First-principles data

## perovskite calcium hafnate
DFT (r2SCAN) results
static permittivity: 29.3